non-defective Si-O bond near the interface of a nitrided SiO$_2$ layer on Si(001), 0.9 Å into the amorphous SiO2 from interface 1, total charge 0, reaction: among the atoms of Si-O + H2O, a step that breaks O-H and forms Si-O and O-H
functional: r²SCAN
remark: one path at one site in one model; the reactants have a lower arrangement; not checked against measurements
E$_{FS}$ − E$_{IS}$: 1.49 eV

the reaction Ir(CH2CHCH2)(CO)3* → Ir(CH2CCH2)(CO)3* + H* on Ir(111) precovered with 7.4 O per nm², 1.61 nm² cell
functional: RPBE//rev-vdW-DF2
remark: the barrier may be far too high, as the path may not begin at the reactant's lowest pose
E$_{TS}$ − E(gas-phase reactant): 0.81 eV
E$_{TS}$(covered) − E$_{TS}$(clean), both relative to the gas phase: 2.08 eV

bare Pt(111), surface Pt atom (bonded to H and 9 Pt; level with the adsorbate-free surface's top heavy atom; one of 3 alike) beside reacted SiHCl3 (split into Cl3Si (on Pt) and H (on Pt)), coverage 0.94 per nm²
functional: r2SCAN+rVV10
remark: other products may be lower
Pt-H bond distance: 1.88 Å
shortest Pt-Pt bond distance: 2.74 Å
maximum Pt–Pt bond length: 2.86 Å

the reaction TaH3Cp2(g) + 2 SiH4(g) → TaSi2(s) + 2 CpH(g) + 9/2 H2(g)
functional: CCSD(T) with measured sublimation enthalpies and rev-vdW-DF2's formation energy of the solid
enthalpy of reaction at 298 K: -0.76 eV

one additional Br atom incorporated in an amorphous W$_2$N matrix, mean of the per-cell values
functional: r²SCAN
remark: not checked against measurements; a site's energy may be too low, if the glass itself settled; the glass itself settled at a saddle, which makes this unsure; a most stable site has a host atom moved to another place, and a lower one may have been missed; an unconverged hop may be higher; leaves out a cell with no converged saddle; a learned potential made the glass
zero-point energy correction to the activation energy for diffusion: 0.01 eV

hydroxylated α-Al$_2$O$_3$(0001), with 15.3 bridging OH per nm², reaction O-H* + SiHMe3 → O-SiMe3* + H2 (first ligand exchange), simulation box cross-sectional area: 1.37 nm2
functional: transition-state theory on r2SCAN+rVV10
remark: this method missed its lab check on barriers
log10 k for the surface reaction of the adsorbed reactant (k in s⁻¹, 100 °C): -8.3
log10 k for the surface reaction of the adsorbed reactant (k in s⁻¹, 200 °C): -3.8
log10 k for the surface reaction of the adsorbed reactant (k in s⁻¹, 300 °C): -0.9
log10 k for the surface reaction of the adsorbed reactant (k in s⁻¹, 400 °C): 1.2

amorphous In-Ga-Zn oxide (In:Ga:Zn = 1:1:4), O atom (bonded to 1 In, 1 Ga and 1 Zn; 3.22 Å from the defect) at an O vacancy holding one H (charge +1; as H on metal; the missing O was bonded to 1 In and 3 Zn; nearest metals Zn at 1.8 Å, Zn at 1.8 Å, Zn at 2.0 Å, In at 2.4 Å and Ga at 3.6 Å)
functional: LAK on r2SCAN geometries
remark: such values missed their lab check; a learned potential made the glass
¹⁷O NMR quadrupolar coupling parameter C_Q: 3.35 MHz

clean mixed-dimer InP(001)-2×4, reaction H2Se(g) → SeH* + H* (dissociative adsorption; SeH goes to the In atom and H to the P atom) at the two atoms of one dimer (bare In and bare P), simulation box cross-sectional area: 2.77 nm2
functional: HSE06-D3(BJ)//r2SCAN+rVV10
remark: its k-points omit Γ, so the gap may be too wide
calculated electronic gap of the thin slab model with its surface states prior to the reaction step: 1.68 eV
E$_{HOMO}$ − E$_{vac}$ of the slab before the reaction step: -4.76 eV
lowest unoccupied orbital energy of the unreacted slab on the vacuum scale: -3.08 eV
calculated thin-slab band gap including surface states at the transition state: 1.71 eV
calculated band gap E$_g$ of the thin slab with its surface states in the product-adsorbed configuration: 1.68 eV

pristine (110) facet of W, ordered monolayer of the carboxylic acid C12H22O2 (R-COOH → RCOO* + ½ H2, R = undec-10-enyl), grafting density 4.04 molecules/nm², 2 per simulation cell
functional: rev-vdW-DF2
remark: a carboxylate has bent over, and binds through its carbon too
number of gauche defects in the tails: 0 per cell
⟨N$_{bonds}$⟩ (molecule–surface): 4 per molecule
bond length ⟨r(O_mol–W_surf)⟩: 2.15 Å
bond length ⟨r(C_mol–W_surf)⟩: 2.45 Å

hollow-adsorbed C adatom with one dangling bond and three Si back-bonds near the 4H-SiC/SiO$_2$ interface on polar faces (model 3), 0.5 Å into the amorphous SiO2 from interface 1, the Si face, (0001), of 4H-SiC against SiO2, total charge 0, reaction: C-H → H in one of that atom's back bonds
functional: RPBE
remark: one path at one site in one model; the same calculation in HSE06 missed its lab check
forward reaction barrier: 3.87 eV
activation energy of the reverse reaction: 0.17 eV
E$_{FS}$ − E$_{IS}$: 3.69 eV

rhombohedral LaAlO3 (R-3c), N on O's site, net spin 1 μB at charge +2 and 2 μB at charge +1, in a metastable form at charge +1
functional: HISS
remark: one charge is never the lowest (negative U); such values missed their lab check
Franck–Condon energy E$_{FC}$ in final charge state +2, from the ground-state geometry of initial charge state +1: 1.63 eV
electron–phonon coupling strength (Huang–Rhys factor) in charge state +2, from the geometry of charge state +1: 59
effective phonon energy at charge +2, +2/+1 configuration coordinate: 24 meV
effective phonon energy at charge +1, +2/+1 configuration coordinate: 24 meV
free-to-bound emission linewidth at 0 K (hole capture in charge state +1): 0.54 eV

hydroxylated β-Ga$_2$O$_3$(010) with 5.8 μ1-OH and 5.8 μ-OH per nm², etch step *Ga + *OH + HF(g) + H2O(g) → *Ga-F + H2O(g) + H2O(g) (HF turning OH into H2O, with H2O as the proton's relay), simulation box with 1.37 nm² in-plane area
functional: HSE06-D3(BJ)//r2SCAN+rVV10
remark: not checked against measurements; a barrierless path may exist; a better way to the gas may need less; a higher saddle may lie on the way; the saddle covers only a later part of the step
effective barrier (largest energy rise from an earlier to a later state along the pathway, including desorption): 1.90 eV

the gas-phase reaction AlMeCl2(py) → AlMeCl2 + pyridine, py: pyridine
functional: a collision-limit estimate on ωB97M(2)//PBE0-D3(BJ)
remark: not checked against measurements
log10 k$_∞$ (s⁻¹), upper bound, 200 °C: 2.8
log10 k$_∞$ (s⁻¹), upper bound, 300 °C: 5.6
log10 k$_∞$ (s⁻¹), upper bound, 400 °C: 7.6

SiO$_2$(101) (α-cristobalite, 4.9 single silanols/nm²), band of the bend of OH bonded to Si and Sn (one mode per cell) at the reacting site before the step Sn-O-H* + HfCl4 → Sn-O-HfCl3* + HCl (earlier: SnCl4 binds at O-H and loses Cl as HCl, then H2O replaces the grafted group's Cl with OH, releasing HCl (three times)), computational cell 1.6 nm² in area
functional: r2SCAN+rVV10
remark: not checked against measurements
out-of-plane IR intensity per cell: 2.7 km/mol

PH3 adsorbed on Si-terminated hexagonal MoSi2(10-11)
functional: detailed balance with unit sticking on r2SCAN+rVV10//rev-vdW-DF2
remark: the same calculation in rev-vdW-DF2 missed its lab check on binding energies
desorption rate constant at 200 °C, log10(k/s⁻¹): 5.5
desorption rate constant at 300 °C, log10(k/s⁻¹): 7.3
desorption rate constant at 400 °C, log10(k/s⁻¹): 8.6

elementary step CH$_3$CHCH$_2$* → CH$_2$CHCH$_2$* + H* on the Si-precovered (15.8 per nm²) Si-terminated PtSi(011) surface, axes b < a < c, slab area 1.58 × 10⁻¹⁴ cm² per cell
functional: r2SCAN+rVV10//rev-vdW-DF2
remark: the same calculation in rev-vdW-DF2 missed its lab check on clean surfaces' barriers; the surface itself rearranges; the layer rearranges into a lower form than its reference; an adsorbed state may be short-lived; the barrier may be too high, as the path starts above the reactants' lowest state; the search may have missed a lower arrangement of the layer
activation barrier for the back reaction starting from separately adsorbed products: 1.91 eV